According to HISS, Sr2PtIn3Ga4 (P-4m2) has a volume of 23 Å³/atom.
According to DFT (r2SCAN), a freestanding sheet of cadmium bromide (CdBr2) (uniaxial ΔL/L0 = -1% along the in-plane direction orthogonal to a shortest lattice vector) (remark: without LO-TO splitting) has a maximum zone-center phonon frequency (no LO-TO splitting) of 182 cm-1.
At the r²SCAN+rVV10 level, Na3CrF6 (P-31c) shows a total magnetic moment per atom of 0.3 μB per atom.
According to HSE06+D3, C2H8ClN (C2/m) has a calculated band gap Eg of 6.8 eV.
According to hybrid DFT (HSE06), LaHfSbO6 (P312) (ε_biax = +1% in the (11-20) plane) has a volume of 14 Å³/atom.
At the hybrid DFT (HSE06) level, In3B2As4Sb (Cm) shows a calculated Eg^dir of 0.590 eV.
According to DFT (PBEsol), Hf2MoCo6Al3 (P4/mmm) (remark: doubtful) has a total magnetic moment per atom of 0.4 μB per atom.
According to AM05, CoNi4Al5 (P3m1) (at 2 GPa) has a D(E) averaged from about 0.2 eV below to about 0.2 eV above EF of 0.714 states/eV per atom, a spin polarization near the Fermi level of -22.95 % and a maximum local spin moment of 1.095 μ_B.